Simulation summary

When CuInSn [P3m1] is calculated with DFT-PBEsol, the electronic DOS in a window of about ±0.2 eV centered on the Fermi energy is 0.358 states/eV per atom and the average v_F is 10.59 10⁵ m/s.

We ran PBE+D3(BJ) on AlGaNAs [Pmm2] and found that its electronic DOS in a window of about ±0.2 eV centered on the Fermi energy is 0.184 states/eV per atom and its average v_F is 5.568 10⁵ m/s.

When TiMo [Cmmm] is calculated with PW91+SOC, the electronic DOS in a window of about ±0.2 eV centered on the Fermi energy is 1.214 states/eV per atom and the average v_F is 4.350 10⁵ m/s.

When Zn3P2 [Pn-3m] (at a pressure of 12 GPa) is calculated with DFT (r2SCAN), the electronic DOS in a window of about ±0.2 eV centered on the Fermi energy is 0.081 states/eV per atom.

When ThCu2Sn2 [P4/nmm] is calculated with DFT (LDA), the electronic DOS in a window of about ±0.2 eV centered on the Fermi energy is 0.301 states/eV per atom.

When MnFePtNi5 [Immm] is calculated with DFT-PBEsol, the electronic DOS in a window of about ±0.2 eV centered on the Fermi energy is 0.798 states/eV per atom, the spin polarization P close to the Fermi level is -31.91 % and the largest atomic spin magnetic moment is 3.237 μ_B.

When Mn3Ir [P63/mmc] (+4.5% uniaxial strain along [1-100]) is calculated with DFT (r2SCAN), the electronic DOS in a window of about ±0.2 eV centered on the Fermi energy is 1.054 states/eV per atom.

We ran DFT-PBEsol on BaSrPb2O6 [P4/mmm] and found that its electronic DOS in a window of about ±0.2 eV centered on the Fermi energy is 0.267 states/eV per atom.